First-principles data

[DFT (r2SCAN)] tetragonal CaHf4O9 (I-4): theoretical least direct gap = 4.91 eV
[DFT (r2SCAN)] hexagonal Ti3Mn3BP2 (P-62m): formation energy = -0.89 eV per atom
[DFT (r2SCAN)] triclinic CuMnF6 (P-1): volume = 11.4 Å³ per atom
[r2SCAN+U] tetragonal KCuMnF6 (I4/mmm): density = 3.60 g/cm³, energy above competing phases = 39 meV/atom, states at Fermi level = 0.14 per eV per atom
[PBE0] TlLu(CO3)2 (P21/m): magnetic moment = 0.00 μB per atom
[r2SCAN+rVV10] trigonal Zr2NCl2 (P-3m1): formation energy = -2.04 eV per atom
[r2SCAN+U] tetragonal Ba3NiO4 (P4/mbm): volume = 18.0 Å³ per atom
[DFT (r2SCAN)] orthorhombic cesium nitrate (CsNO3) (Pmmn): theoretical band gap = 3.72 eV
[DFT (r2SCAN)] monoclinic Hf3As (C2/c): bulk modulus = 138 GPa
[r2SCAN+rVV10] trigonal Cs3AgTe (P3m1): magnetic moment = 0.00 μB per atom
[DFT-PBE] ZrWZn (Imma): magnetic moment = 0.00 μB per atom
[DFT-PBE] hexagonal LiEuP (P6_3/mmc): magnetic moment = 2.33 μB per atom
[hybrid DFT (HSE06)] monoclinic Mg2H3(BH4) (C2): theoretical band gap = 4.50 eV
[r2SCAN+rVV10] cubic cuprous iodide (CuI) (Pa-3): formation energy = -0.10 eV per atom; vs measured: CuI (marshite, F-43m): formation enthalpy -67.8 kJ/mol (298 K)
[DFT (r2SCAN)] Cs2Li3I5 (C2/m): theoretical least direct gap = 4.57 eV
[DFT (r2SCAN)] Tm6O7Se2 (P-3m1) (remark: 4f levels left out): theoretical band gap = 2.54 eV